Simulation summary

According to WC, ordered Al0.5Ga0.5 (P-6m2) (remark: doubtful) has a mean Fermi velocity of 14.86 10⁵ m/s.
At the r2SCAN level, L1₂-ordered Pt3Ag (remark: doubtful) shows a mean Fermi velocity of 4.140 10⁵ m/s.
According to rMS-RPBEl, Y2NiZn (P4/mmm) (remark: doubtful) has a mean Fermi velocity of 4.185 10⁵ m/s.
According to PBEsol, NiPtCuAl (Pmmm) (remark: doubtful) has a mean Fermi velocity of 4.272 10⁵ m/s.
According to r2SCAN, cubic tungsten carbide (on the lattice of TiC) (remark: doubtful) has a mean Fermi velocity of 7.834 10⁵ m/s.
At the LDA (VWN) level, In2PtAg (P4/mmm) (remark: doubtful) shows a mean Fermi velocity of 9.183 10⁵ m/s.
According to HISS, Zr3In (Pmmm) (remark: doubtful) has a mean Fermi velocity of 3.194 10⁵ m/s.
At the PBEsol level, MgAg2Zn (P4/mmm) (remark: doubtful) shows a mean Fermi velocity of 12.97 10⁵ m/s.
At the optB86b-vdW level, Hf2TaN (Cmmm) (remark: doubtful) shows a mean Fermi velocity of 4.068 10⁵ m/s.
At the PBEsol level, HfAu2Cu (P4/mmm) (on the lattice of TaAu2Cu) (remark: doubtful) shows a mean Fermi velocity of 6.415 10⁵ m/s.
According to AM05, NbAl (Fd-3m) (remark: doubtful) has a mean Fermi velocity of 3.939 10⁵ m/s.
At the r2SCAN level, AgCu (P4/nmm) (remark: doubtful) shows a mean Fermi velocity of 10.32 10⁵ m/s.